crystal & space group & method & result \\
\hline
Ni$_{9}$TaSb$_{2}$ & P4/mmm & DFT-r2SCAN & Ni–Ni nearest-neighbor distance 2.55 Å; minimum Ta–Ni interatomic distance 2.55 Å; minimum Ni–Sb interatomic distance 2.59 Å \\
TlGaPaCl6 & P-31c & r²SCAN+rVV10 & minimum Pa–Cl interatomic distance 2.65 Å; minimum Ga–Cl interatomic distance 2.97 Å; minimum Tl–Cl interatomic distance 3.16 Å \\
Ce2PCl2 & P-3m1 & r²SCAN+rVV10 & minimum Ce–P interatomic distance 2.90 Å; minimum Ce–Cl interatomic distance 2.91 Å \\
C$_{6}$H$_{8}$N$_{2}$O$_{4}$ & P2$_{1}$/c & r²SCAN+rVV10 & minimum C–H interatomic distance 1.08 Å; minimum O–N interatomic distance 1.23 Å; C–C nearest-neighbor distance 1.35 Å \\
GaTl$_{3}$Br$_{6}$ & Cmc2$_{1}$ & r²SCAN+rVV10 & minimum Ga–Br interatomic distance 2.32 Å; minimum Tl–Br interatomic distance 3.00 Å \\
BaRh2SnP & I4mm & DFT-r2SCAN & minimum Rh–P interatomic distance 2.30 Å; minimum Rh–Sn interatomic distance 2.64 Å; minimum Ba–P interatomic distance 3.42 Å \\
HgSrGeS$_{4}$ & Ama2 & r²SCAN+rVV10 & minimum Ge–S interatomic distance 2.19 Å; minimum Hg–S interatomic distance 2.43 Å; minimum Sr–S interatomic distance 3.03 Å \\
NiCd$_{2}$Tl$_{3}$F$_{9}$ & P-3m1 & r²SCAN+U & minimum Ni–F interatomic distance 2.01 Å; minimum Cd–F interatomic distance 2.21 Å; minimum Tl–F interatomic distance 3.03 Å \\
Bi$_{2}$PdFeTi$_{2}$ & I-42d & DFT-r2SCAN & minimum Ti–Fe interatomic distance 2.64 Å; minimum Fe–Bi interatomic distance 2.65 Å; minimum Pd–Bi interatomic distance 2.73 Å \\
TaNbRh2Sn2 & Pm & DFT-r2SCAN & minimum Rh–Sn interatomic distance 2.66 Å; minimum Ta–Rh interatomic distance 2.66 Å; minimum Nb–Rh interatomic distance 2.67 Å \\
Ni$_{6}$SrSi$_{4}$ & P-6m2 & DFT-r2SCAN & minimum Ni–Si interatomic distance 2.31 Å; minimum Sr–Si interatomic distance 2.97 Å \\
InIrZr & P-62m & DFT-r2SCAN & minimum Ir–In interatomic distance 2.71 Å; minimum Zr–Ir interatomic distance 2.90 Å \\
PtSr$_{4}$N & C2/c & DFT-r2SCAN & minimum Sr–N interatomic distance 2.58 Å; minimum Sr–Pt interatomic distance 3.02 Å \\
C$_{12}$H$_{12}$CdCl$_{2}$N$_{2}$ & C2/c & r²SCAN+rVV10 & minimum H–C interatomic distance 1.08 Å; minimum N–C interatomic distance 1.33 Å; C–C nearest-neighbor distance 1.38 Å; minimum N–Cd interatomic distance 2.36 Å; minimum Cd–Cl interatomic distance 2.56 Å \\
PdRh$_{2}$Sc$_{6}$ & Fmmm & DFT-r2SCAN & minimum Sc–Rh interatomic distance 2.78 Å; minimum Sc–Pd interatomic distance 2.81 Å \\
C$_{12}$H$_{12}$N$_{2}$O$_{8}$S & P-1 & r²SCAN+rVV10 & minimum H–O interatomic distance 1.02 Å; minimum H–N interatomic distance 1.05 Å; minimum C–H interatomic distance 1.08 Å; minimum C–O interatomic distance 1.22 Å; C–C nearest-neighbor distance 1.38 Å; minimum O–S interatomic distance 1.46 Å \\
VCr2Ga & Ama2 & DFT-r2SCAN & minimum V–Cr interatomic distance 2.39 Å; Cr–Cr nearest-neighbor distance 2.42 Å; minimum V–Ga interatomic distance 2.66 Å \\
C$_{10}$H$_{8}$Cl$_{2}$Fe & C2/c & r²SCAN+rVV10 & minimum C–H interatomic distance 1.08 Å; C–C nearest-neighbor distance 1.42 Å; minimum C–Cl interatomic distance 1.73 Å; minimum Fe–C interatomic distance 2.02 Å \\
CrMn$_{2}$GeSe$_{6}$ & R3 & DFT-r2SCAN & minimum Cr–Se interatomic distance 2.53 Å; minimum Mn–Se interatomic distance 2.55 Å; minimum Ge–Se interatomic distance 2.63 Å \\
CaVAs$_{2}$O$_{8}$ & C2/m & r²SCAN+U & minimum As–O interatomic distance 1.64 Å; minimum V–O interatomic distance 1.84 Å; minimum Ca–O interatomic distance 2.35 Å \\
SnPt$_{5}$Mn$_{2}$ & Pbam & DFT-r2SCAN & minimum Mn–Pt interatomic distance 2.70 Å; minimum Pt–Sn interatomic distance 2.71 Å \\
AlZn$_{2}$Ag & Pmm2 & DFT-r2SCAN & Zn–Zn nearest-neighbor distance 2.72 Å; minimum Ag–Al interatomic distance 2.74 Å \\
In$_{2}$CdSe$_{2}$S$_{2}$ & C2 & r²SCAN+rVV10 & minimum In–S interatomic distance 2.48 Å; minimum Cd–S interatomic distance 2.54 Å; minimum In–Se interatomic distance 2.59 Å \\
NpSrRa$_{2}$O$_{6}$ & P2$_{1}$/c & r²SCAN+U & minimum Np–O interatomic distance 2.07 Å; minimum Sr–O interatomic distance 2.46 Å; minimum Ra–O interatomic distance 2.79 Å \\
Co$_{3}$W$_{2}$P & P6$_{3}$/mmc & DFT-r2SCAN & minimum Co–P interatomic distance 2.27 Å; minimum W–Co interatomic distance 2.65 Å \\
ReWScRa$_{4}$O$_{12}$ & R3m & DFT-r2SCAN & minimum Re–O interatomic distance 1.82 Å; minimum W–O interatomic distance 1.83 Å; minimum Sc–O interatomic distance 2.08 Å; minimum Ra–O interatomic distance 2.83 Å \\
Zn$_{2}$LiNaCl$_{6}$ & C2/c & r²SCAN+rVV10 & minimum Zn–Cl interatomic distance 2.22 Å; minimum Li–Cl interatomic distance 2.46 Å; minimum Na–Cl interatomic distance 2.70 Å \\
Ni$_{2}$CaAsN & Cmcm & DFT-r2SCAN & minimum Ni–N interatomic distance 1.81 Å; minimum Ni–As interatomic distance 2.36 Å; minimum Ca–N interatomic distance 2.51 Å \\
Ga$_{8}$FeSc$_{2}$ & P4/mmm & DFT-r2SCAN & minimum Fe–Ga interatomic distance 2.44 Å; Ga–Ga nearest-neighbor distance 2.65 Å; minimum Sc–Ga interatomic distance 2.88 Å \\
ZrPd4Sb & Cmmm & DFT-r2SCAN & minimum Pd–Sb interatomic distance 2.79 Å; minimum Zr–Pd interatomic distance 2.80 Å \\
Mg2Al2S5 & P-3m1 & r²SCAN+rVV10 & minimum Al–S interatomic distance 2.16 Å; minimum Mg–S interatomic distance 2.53 Å \\
Ba2NiPd3Sb4 & P-4m2 & DFT-r2SCAN & minimum Ni–Sb interatomic distance 2.68 Å; minimum Pd–Sb interatomic distance 2.68 Å; minimum Ba–Ni interatomic distance 3.52 Å \\